compound; space group; functional; volume [Å3/atom]
MoW3Pd2Zn2S16; #35; r2SCAN+rVV10; 25.7